Calculated properties

| Compound | Space group | Theory | Result |
|---|---|---|---|
| CaTi2O2(PO4)2 | Fdd2 | r2SCAN meta-GGA | shortest P–O bond length 1.53 angstrom; shortest Ti–O bond length 1.70 angstrom; shortest Ca–O bond length 2.38 angstrom |
| KCaLaH6 | P-6 | r²SCAN shifted to the HSE06 gap | long-wavelength index of refraction 1.96; electronic dielectric constant 3.85; RI at 589 nm 2.04; birefringence Δn at long wavelengths 0.026; optical birefringence at 589 nm 0.019; V-number 18 |
| KGaGe | P-6m2 | r2SCAN meta-GGA | in-plane (ab) hole effective mass 0.24 m_0; hole eff. mass (c direction) 3.0 m_0 |
| Zr2AsTe2 | R-3m | r²SCAN+rVV10 | ε″ (interband, 3 eV) 15; ε″ (interband, 5 eV) 7.4 |
| Ti3CoC | Cmcm | r2SCAN meta-GGA | shortest Ti–C bond length 2.11 angstrom; shortest Ti–Co bond length 2.46 angstrom |
| Rb2Pb(CO3)2 | R-3m | r2SCAN meta-GGA | average Bader charge of Rb 0.88 e; average Bader charge of Pb 1.54 e; average Bader charge of C 2.33 e; average Bader charge of O -1.33 e |
| C10H18O2 | P21 | r²SCAN+rVV10 | electron density-of-states effective mass 11 m_0; electron effective density of states (Nc) at 300 K 9.2e+20 cm^-3; energy separation to the next conduction band 0.00 eV; hole effective mass mp* 10 m_0; density-of-states mass md* for holes 13 m_0; effective density of states at the valence band edge at 300 K 1.2e+21 cm^-3 |
| La6CoGe2S14 | P3 | r²SCAN shifted to the HSE06 gap | direct absorption onset at α = 1 μm⁻¹ 3.13 eV; computed offset of the absorption onset above the band gap 0.34 eV; direct absorption onset at α = 10 μm⁻¹ 4.16 eV; direct absorption coefficient at 589 nm 0.00 per μm; ideal solar cell efficiency for a 0.5 μm thick absorber with direct absorption only 3.1 % |
| CaSc2Ru | P4/mmm | r2SCAN meta-GGA | absolute value of the nuclear quadrupole coupling constant of scandium 3.71 MHz; highest NQR transition frequency for Sc 0.796 MHz; electric field gradient Vzz at Ru 5.28 ×10²¹ V/m²; ruthenium electric field gradient (EFG) asymmetry parameter 0.00; absolute value of the nuclear quadrupole coupling constant of ruthenium 58.7 MHz; highest NQR transition frequency for Ru 17.6 MHz |
| Ac4ThP5 | I4/m | r²SCAN+rVV10 | electric field gradient Vzz at Ac 7.45 ×10²¹ V/m²; actinium electric field gradient (EFG) asymmetry parameter 0.09; electric field gradient Vzz at Th 17.2 ×10²¹ V/m²; thorium electric field gradient (EFG) asymmetry parameter 0.00; absolute value of the nuclear quadrupole coupling constant of thorium 1292 MHz; highest NQR transition frequency for Th 388 MHz |
| Ca3Ni2Zn4 | C2/m | r2SCAN meta-GGA | real part of the dielectric function at 633 nm -9.1; imaginary part of the dielectric constant at a wavelength of 633 nm 14 |
| GeNb2O6 | C2/c | r²SCAN shifted to the HSE06 gap | direct absorption onset at α = 1 μm⁻¹ 2.80 eV; computed offset of the absorption onset above the band gap 0.07 eV; direct absorption onset at α = 10 μm⁻¹ 3.00 eV; direct absorption coefficient at 589 nm 0.00 per μm; ideal solar cell efficiency for a 0.5 μm thick absorber with direct absorption only 6.8 % |